Calculated properties

a-In–Ga–Zn–O with cation ratio In:Ga:Zn = 4:1:1, Ga atom (neighbours O at 1.89, 1.93, 1.94 and 2.05 Å; H at 1.63 Å; nearest metal Zn at 3.18 Å; 1.63 Å from the defect) at an O vacancy holding one H (charge -1; as H on metal; the missing O was bonded to 2 In and 2 Ga; nearest metals Ga at 1.8 Å, Ga at 2.2 Å, In at 2.3 Å, In at 2.3 Å and Ga at 3.4 Å); LAK ΔSCF on r2SCAN geometries (remark: not checked against measurements; a learned potential made the glass; the structure isn't a minimum in HSE06; it may ionize in a larger cell; metals trap two of the electrons, and in HSE06 such forms are almost never as stable as charge +1; without the cell's charged background, about 0.2 eV higher per unit of positive charge); gallium 2p core-level binding energy minus its mean value in the film without defects: -0.05 eV
amorphous Ga2O3, Ga atom (neighbours O at 1.86, 1.87, 1.88 and 1.90 Å; nearest metal Ga at 2.89 Å; 2.11 Å from the defect) at an O vacancy (charge +2; the missing O was bonded to 3 Ga; nearest metals Ga at 1.9 Å, Ga at 2.0 Å, Ga at 2.1 Å, Ga at 2.7 Å and Ga at 2.9 Å); HSE06 ΔSCF on r2SCAN geometries (remark: not checked against measurements; a learned potential made the glass; without the cell's charged background, about 0.2 eV higher per unit of positive charge); gallium 2p core-level binding energy minus its mean value in the film without defects: 0.56 eV
amorphous InGaZnO4, nearest metal to an H on metal at an O vacancy holding two H (charge +2); LAK ΔSCF on r2SCAN geometries (remark: not checked against measurements; a learned potential made the glass; without the cell's charged background, about 0.2 eV higher per unit of positive charge; some sites include a lasting rearrangement of the glass); ΔEB(Ga 2p) relative to the Ga average in the defect-free film (mean of 6 sites where the atom is Ga): 0.36 eV; lowest shift in Ga 2p core-electron binding energy (ΔCEBE) among 6 gallium sites, measured from the gallium mean in the defect-free film: 0.13 eV; Ga 2p binding energy minus its mean over Ga atoms in the defect-free film, highest of 6 sites where the atom in question is Ga: 0.67 eV; ΔEB(Zn 2p) relative to the Zn average in the defect-free film (mean of 5 sites where the atom is Zn): 0.57 eV; lowest shift in Zn 2p core-electron binding energy (ΔCEBE) among 5 zinc sites, measured from the zinc mean in the defect-free film: 0.16 eV; Zn 2p binding energy minus its mean over Zn atoms in the defect-free film, highest of 5 sites where the atom in question is Zn: 1.32 eV
amorphous indium gallium oxide with an atomic In:Ga ratio of 1:2, Ga atom (with a share of the trapped electrons; neighbours O at 1.86, 1.87 and 1.90 Å; nearest metal Ga at 2.42 Å; 2.09 Å from the defect) at an O vacancy (charge 0; the missing O was bonded to 4 Ga; nearest metals Ga at 1.8 Å, Ga at 2.1 Å, Ga at 2.3 Å, Ga at 2.3 Å and Ga at 3.2 Å); LAK ΔSCF on r2SCAN geometries (remark: not checked against measurements; a learned potential made the glass); gallium 2p core-level binding energy minus its mean value in the film without defects: -0.54 eV
a-In–Ga–Zn–O with cation ratio In:Ga:Zn = 1:1:4, Ga atom (neighbours O at 1.85, 1.87 and 1.89 Å; H at 1.56 Å; nearest metal In at 2.83 Å; 1.56 Å from the defect) at an O vacancy holding one H (charge -1; as H on metal; the missing O was bonded to 1 Ga and 3 Zn; nearest metals Ga at 1.7 Å, Zn at 2.0 Å, Zn at 2.5 Å, Zn at 2.6 Å and Zn at 3.3 Å); HSE06 ΔSCF on r2SCAN geometries (remark: not checked against measurements; a learned potential made the glass; it may ionize in a larger cell; metals trap two of the electrons, and in HSE06 such forms are almost never as stable as charge +1; includes a lasting rearrangement of the glass; without the cell's charged background, about 0.2 eV higher per unit of positive charge); gallium 2p core-level binding energy minus its mean value in the film without defects: 0.24 eV
a-In–Ga–Zn–O with cation ratio In:Ga:Zn = 2:1:3, Ga atom (neighbours O at 1.83, 1.85 and 1.85 Å; H at 1.68 Å; nearest metal In at 3.04 Å; 1.68 Å from the defect) at an O vacancy holding one H (charge +1; as H on metal; the missing O was bonded to 1 In, 1 Ga and 2 Zn; nearest metals Ga at 1.8 Å, Zn at 2.0 Å, Zn at 2.4 Å, In at 2.6 Å and Zn at 3.5 Å); HSE06 ΔSCF on r2SCAN geometries (remark: not checked against measurements; a learned potential made the glass; without the cell's charged background, about 0.2 eV higher per unit of positive charge); gallium 2p core-level binding energy minus its mean value in the film without defects: 0.37 eV
zinc-blende GaP, hydrogen at an interstitial site (H_i), charge +1, atom: Ga with 1 H at 1.89 Å and 3 P at 2.30 Å, 1.9 Å from the defect; PBEsol ΔSCF on r2SCAN geometries (remark: such values missed their lab check, which had only other elements); Ga 2p core-level shift (CLS) referenced to the ideal bulk crystal: 0.86 eV
a-In–Ga–Zn–O with cation ratio In:Ga:Zn = 2:1:1, Ga atom (neighbours O at 1.79, 1.85, 1.86 and 1.99 Å; nearest metal Zn at 2.88 Å; 2.07 Å from the defect) at an O vacancy (charge +2; the missing O was bonded to 1 In, 1 Ga and 1 Zn; nearest metals Ga at 2.1 Å, Zn at 2.1 Å, In at 2.3 Å, In at 3.7 Å and In at 3.8 Å); r2SCAN ΔSCF (remark: not checked against measurements; a learned potential made the glass; without the cell's charged background, about 0.2 eV higher per unit of positive charge); gallium 2p core-level binding energy minus its mean value in the film without defects: 0.73 eV
amorphous In-Ga-Zn oxide (In:Ga:Zn = 1:4:1), Ga atom (neighbours O at 1.83, 1.83, 1.85 and 1.91 Å; nearest metal In at 3.00 Å; 2.47 Å from the defect) at interstitial H (charge +1; as a hydroxyl; nearest metals Ga at 2.3 Å, Zn at 2.5 Å, Ga at 2.5 Å, Ga at 2.5 Å and Zn at 2.8 Å); LAK ΔSCF on r2SCAN geometries (remark: not checked against measurements; a learned potential made the glass; without the cell's charged background, about 0.2 eV higher per unit of positive charge); gallium 2p core-level binding energy minus its mean value in the film without defects: 0.03 eV
pseudomorphic GaP/Si(001), Ga atom (bonded to 2 Si at 2.36 Å and 2 P at 2.41 Å; at the interface) in a stack; PBEsol ΔSCF on HSE06 geometries (remark: atoms' shifts narrowly missed their lab check; one small model of the interface); Ga 2p core-level shift with respect to the mean binding energy in the GaP interior: -0.63 eV; initial-state Ga 2p binding-energy shift with respect to the average line position in the GaP interior: -0.45 eV; final-state contribution to the Ga 2p core-level shift relative to the mean line inside the GaP: -0.18 eV
diamond cubic Si, gallium-sodium pair (Ga_Si–Na_i), charge 0, atom: Ga with 4 Si at 2.33 to 2.48 Å and 1 Na at 2.50 Å, part of the defect; HSE06 ΔSCF on r2SCAN geometries (remark: such values missed their lab check, which had only other elements; one k-point can split like atoms by about 0.3 eV); Ga 2p binding energy minus that of gallium substituting for silicon in charge state -1: 0.59 eV
amorphous In-Ga-Zn oxide (In:Ga:Zn = 2:2:1), Ga atom (neighbours O at 1.80, 1.83, 1.87 and 1.93 Å; nearest metal Ga at 3.05 Å; 2.4 Å from the defect) at interstitial H (charge +1; as a hydroxyl; nearest metals Ga at 2.4 Å, Zn at 2.6 Å, In at 2.7 Å, Ga at 2.8 Å and In at 2.9 Å); LAK ΔSCF on r2SCAN geometries (remark: not checked against measurements; a learned potential made the glass; without the cell's charged background, about 0.2 eV higher per unit of positive charge); gallium 2p core-level binding energy minus its mean value in the film without defects: 0.33 eV
zinc-blende GaAs (space group F-43m), interstitial Ru, charge +2, atom: Ga with 4 As at 2.40 to 2.50 Å and 1 Ru at 2.61 Å, 2.6 Å from the defect; PBEsol ΔSCF on r2SCAN geometries (remark: such values missed their lab check, which had only other elements; one k-point can split like atoms by about 0.3 eV); Ga 2p core-level shift (CLS) referenced to the ideal bulk crystal: 0.54 eV
a-In–Ga–Zn–O with cation ratio In:Ga:Zn = 10:1:1, Ga atom (with a share of the trapped electrons; neighbours O at 1.84, 1.89 and 1.92 Å; nearest metal In at 2.57 Å; 2.71 Å from the defect) at interstitial H (charge -1; as a hydroxyl; nearest metals In at 2.6 Å, Ga at 2.7 Å, In at 2.7 Å, In at 3.1 Å and Zn at 3.2 Å); r2SCAN ΔSCF (remark: not checked against measurements; a learned potential made the glass; metals trap two of the electrons, and in HSE06 such forms are almost never as stable as charge +1; includes a lasting rearrangement of the glass; without the cell's charged background, about 0.2 eV higher per unit of positive charge); gallium 2p core-level binding energy minus its mean value in the film without defects: -0.25 eV
coherently strained Al0.25Ga0.75N on GaN(0001), Ga atom (bonded to 1 H at 1.84 Å and 4 N at 1.98 to 2.04 Å; bonded to the added H; 4.2 Å into the Al0.25Ga0.75N from the interface at the Ga face (0001) of GaN) (the lower in binding energy of 2 such) at interstitial H (charge -1; 4.8 Å into the Al0.25Ga0.75N from the interface at the Ga face (0001) of GaN) in a stack; PBEsol ΔSCF on HSE06 geometries (remark: atoms' shifts narrowly missed their lab check; one small model of the interface; the alloy is an ordered stand-in; includes this model's interface dipole); Ga 2p binding energy minus its average over interior sites of the GaN without the defect: -0.56 eV; initial-state term of the Ga 2p XPS chemical shift, measured from the mean peak position within the GaN layer of the defect-free model: -0.62 eV; final-state contribution to the Ga 2p binding-energy shift relative to the mean line inside defect-free GaN: 0.06 eV
amorphous In-Ga oxide (In:Ga = 1:1), nearest metal to an H on metal at an O vacancy holding one H (charge -1; with two electrons trapped on metals); r2SCAN ΔSCF (remark: not checked against measurements; a learned potential made the glass; without the cell's charged background, about 0.2 eV higher per unit of positive charge; some sites may ionize in a larger cell; most sites are probably less stable than at charge +1); ΔEB(Ga 2p) relative to the Ga average in the defect-free film (mean of 7 sites where the atom is Ga): -0.09 eV; lowest shift in Ga 2p core-electron binding energy (ΔCEBE) among 7 gallium sites, measured from the gallium mean in the defect-free film: -0.35 eV; Ga 2p binding energy minus its mean over Ga atoms in the defect-free film, highest of 7 sites where the atom in question is Ga: 0.10 eV
pseudomorphic In0.5Ga0.5P on GaAs(001), mean line of the regular Ga atoms inside the In0.5Ga0.5P in a stack; PBEsol ΔSCF on HSE06 geometries (remark: one small model of the interface; the alloy is an ordered stand-in; includes this model's interface dipole); Ga 2p core-level shift with respect to the mean binding energy in the GaAs interior: 0.14 eV
amorphous In-Ga-Zn oxide (In:Ga:Zn = 3:1:2), Ga atom (neighbours O at 1.85, 1.89, 1.92, 2.06 and 2.30 Å; nearest metal Zn at 3.05 Å; 2.83 Å from the defect) at interstitial H (charge +1; as a hydroxyl; nearest metals Zn at 2.5 Å, In at 2.7 Å, Ga at 2.8 Å, Ga at 3.0 Å and In at 3.1 Å); LAK ΔSCF on r2SCAN geometries (remark: not checked against measurements; a learned potential made the glass; the structure isn't a minimum in HSE06; without the cell's charged background, about 0.2 eV higher per unit of positive charge); gallium 2p core-level binding energy minus its mean value in the film without defects: 0.61 eV
wurtzite GaN (space group P63mc, hexagonal), gallium–nitrogen divacancy (V_Ga–V_N), charge -2, atom: Ga with 4 N at 1.86 to 1.99 Å, 3.1 Å from the defect; HSE06 ΔSCF on r2SCAN geometries (remark: such values missed their lab check, which had only other elements); Ga 2p core-level shift (CLS) referenced to the ideal bulk crystal: -1.14 eV
cubic MgO (space group Fm-3m, cubic), gallium replacing magnesium (Ga_Mg), charge -1, atom: Ga with 6 O at 2.30 to 2.32 Å and 8 Mg at 2.96 to 2.97 Å, part of the defect; r2SCAN ΔSCF (remark: such values missed their lab check, which had only other elements); Ga 2p binding energy minus that of gallium substituting for magnesium in charge state +1: -2.77 eV; Ga 2p BE shift due to initial-state effects, relative to the Ga-on-Mg defect at q = +1: -2.26 eV; final-state relaxation contribution to the Ga 2p BE shift (reference: Ga on the Mg sublattice at charge +1): -0.51 eV
amorphous gallium zinc oxide with an atomic Ga:Zn ratio of 5:1, Ga atom (neighbours O at 1.82, 1.83, 1.88 and 2.03 Å; nearest metal Ga at 2.73 Å; 1.92 Å from the defect) at an O vacancy (charge +2; the missing O was bonded to 3 Ga and 1 Zn; nearest metals Ga at 1.9 Å, Zn at 2.4 Å, Ga at 2.4 Å, Ga at 2.5 Å and Ga at 3.2 Å); HSE06 ΔSCF on r2SCAN geometries (remark: not checked against measurements; a learned potential made the glass; without the cell's charged background, about 0.2 eV higher per unit of positive charge); gallium 2p core-level binding energy minus its mean value in the film without defects: 1.12 eV
amorphous In-Ga-Zn oxide (In:Ga:Zn = 1:2:1), Ga atom (neighbours O at 1.89, 1.90, 1.91, 1.96 and 2.03 Å; nearest metal Zn at 2.87 Å), defect-free, quenched sample 2; r2SCAN ΔSCF (remark: not checked against measurements; a learned potential made the glass); gallium 2p core-level binding energy minus its mean value in the film without defects: -0.07 eV
a-In–Ga–Zn–O with cation ratio In:Ga:Zn = 1:3:2, Ga atom (neighbours O at 1.82, 1.82 and 1.83 Å; H at 1.69 Å; nearest metal Zn at 2.97 Å; 1.69 Å from the defect) at an O vacancy holding one H (charge +1; as H on metal; the missing O was bonded to 2 In, 1 Ga and 1 Zn; nearest metals Ga at 1.7 Å, In at 2.1 Å, In at 2.6 Å, Zn at 2.6 Å and Ga at 3.7 Å); LAK ΔSCF on r2SCAN geometries (remark: not checked against measurements; a learned potential made the glass; without the cell's charged background, about 0.2 eV higher per unit of positive charge); gallium 2p core-level binding energy minus its mean value in the film without defects: -0.04 eV
SiO2 on polar-face GaN, Ga atom (bonded to 4 N at 1.89 to 2.20 Å; 2.0 Å from the defect's centre; 3.2 Å into the GaN from the interface at the N face (000-1) of GaN) at interstitial H (charge +1; 5.2 Å into the GaN from the interface at the N face (000-1) of GaN) in a stack; PBEsol ΔSCF on HSE06 geometries (remark: atoms' shifts narrowly missed their lab check; one small model of the interface); Ga 2p binding energy shift with respect to the same atom without the defect: 0.94 eV; Ga 2p core-level shift in the initial-state approximation, with respect to the same atom in the absence of the defect: 1.01 eV; final-state relaxation contribution to the Ga 2p BE shift vs. the same atom with no defect: -0.07 eV
amorphous indium gallium oxide with an atomic In:Ga ratio of 3:1, Ga atom (neighbours O at 1.79, 1.86 and 1.87 Å; H at 1.61 Å; nearest metal In at 2.99 Å; 1.61 Å from the defect) at an O vacancy holding two H (charge +2; as one H on metal and a hydroxyl; the missing O was bonded to 1 In and 2 Ga; nearest metals In at 1.8 Å, Ga at 1.8 Å, Ga at 2.7 Å, Ga at 2.9 Å and Ga at 3.5 Å); r2SCAN ΔSCF (remark: not checked against measurements; a learned potential made the glass; without the cell's charged background, about 0.2 eV higher per unit of positive charge); gallium 2p core-level binding energy minus its mean value in the film without defects: 0.00 eV
amorphous indium gallium oxide with an atomic In:Ga ratio of 1:5, Ga atom (neighbours O at 1.84, 1.85, 1.88 and 1.92 Å; nearest metal Ga at 2.94 Å; 2.39 Å from the defect) at an O vacancy (charge +2; the missing O was bonded to 1 In and 3 Ga; nearest metals In at 2.0 Å, Ga at 2.2 Å, Ga at 2.4 Å, Ga at 2.8 Å and Ga at 3.3 Å); LAK ΔSCF on r2SCAN geometries (remark: not checked against measurements; a learned potential made the glass; includes a lasting rearrangement of the glass; without the cell's charged background, about 0.2 eV higher per unit of positive charge); gallium 2p core-level binding energy minus its mean value in the film without defects: 0.70 eV
a-In–Ga–Zn–O with cation ratio In:Ga:Zn = 2:1:2, Ga atom (with a share of the trapped electrons; neighbours O at 1.85, 1.90 and 1.94 Å; nearest metal Ga at 2.54 Å; 1.61 Å from the defect) at an O vacancy (charge 0; the missing O was bonded to 1 In and 2 Ga; nearest metals Ga at 1.6 Å, Ga at 1.6 Å, In at 2.7 Å, Ga at 3.2 Å and Zn at 3.3 Å); LAK ΔSCF on r2SCAN geometries (remark: not checked against measurements; a learned potential made the glass); gallium 2p core-level binding energy minus its mean value in the film without defects: -0.28 eV
amorphous gallium zinc oxide with an atomic Ga:Zn ratio of 2:1, Ga atom (with a share of the trapped electrons; neighbours O at 1.85, 1.88 and 1.93 Å; nearest metal Ga at 2.64 Å; 1.61 Å from the defect) at an O vacancy (charge 0; the missing O was bonded to 3 Ga; nearest metals Ga at 1.4 Å, Ga at 1.6 Å, Ga at 2.3 Å, Zn at 3.2 Å and Ga at 3.3 Å); r2SCAN ΔSCF (remark: not checked against measurements; a learned potential made the glass); gallium 2p core-level binding energy minus its mean value in the film without defects: -0.64 eV
amorphous HfO2 on amorphous InGa3Zn2O8, Ga atom (bonded to 5 O at 1.83 to 2.11 Å; 2.2 Å from the defect's centre; 2.5 Å into the amorphous InGa3Zn2O8 from the interface) at an O vacancy (charge +2; 2.5 Å into the amorphous InGa3Zn2O8 from the interface) in a stack; PBEsol ΔSCF on HSE06 geometries (remark: atoms' shifts narrowly missed their lab check; one small model of the interface; includes a wider rearrangement of the stack); Ga 2p binding energy shift with respect to the same atom without the defect: 0.73 eV; Ga 2p core-level shift in the initial-state approximation, with respect to the same atom in the absence of the defect: 0.81 eV; final-state relaxation contribution to the Ga 2p BE shift vs. the same atom with no defect: -0.08 eV
a-In–Ga–Zn–O with cation ratio In:Ga:Zn = 4:2:3, random atom, defect-free; LAK ΔSCF on r2SCAN geometries (remark: not checked against measurements; a learned potential made the glass); Ga 2p core-level shift (CLS) averaged over 12 sites and referenced to the mean Ga binding energy in the defect-free film: -0.08 eV; lowest Ga 2p core-level shift among 12 sites, relative to the mean Ga 2p binding energy of the defect-free film: -0.63 eV; highest Ga 2p core-level shift among 12 sites, relative to the mean Ga 2p binding energy of the defect-free film: 0.32 eV; 1-standard-deviation spread of the Ga 2p XPS chemical shift over 12 sites: 0.27 eV; avg. ΔBE(Ga 2p) (9 sites bonded to 4 O, vs. mean Ga BE of the defect-free film): -0.11 eV; avg. ΔBE(Ga 2p) (3 sites bonded to 5 O, vs. mean Ga BE of the defect-free film): 0.01 eV
amorphous In-Ga-Zn oxide (In:Ga:Zn = 1:3:6), Ga atom (neighbours O at 1.82, 1.84 and 1.85 Å; H at 1.70 Å; nearest metal Zn at 2.95 Å; 1.7 Å from the defect) at an O vacancy holding one H (charge +1; as H on metal; the missing O was bonded to 1 In, 1 Ga and 2 Zn; nearest metals Ga at 1.9 Å, Zn at 2.0 Å, Zn at 2.4 Å, In at 2.8 Å and Zn at 3.6 Å); r2SCAN ΔSCF (remark: not checked against measurements; a learned potential made the glass; without the cell's charged background, about 0.2 eV higher per unit of positive charge); gallium 2p core-level binding energy minus its mean value in the film without defects: 0.39 eV
amorphous Ga-Zn oxide (Ga:Zn = 1:2), Ga atom (neighbours O at 1.80, 1.85, 1.85 and 1.87 Å; nearest metal Ga at 2.93 Å; 3.14 Å from the defect) at interstitial H (charge +1; as a hydroxyl; nearest metals Zn at 2.3 Å, Ga at 2.4 Å, Ga at 2.8 Å, Zn at 3.0 Å and Zn at 3.1 Å); r2SCAN ΔSCF (remark: not checked against measurements; a learned potential made the glass; includes a lasting rearrangement of the glass; without the cell's charged background, about 0.2 eV higher per unit of positive charge); gallium 2p core-level binding energy minus its mean value in the film without defects: -0.04 eV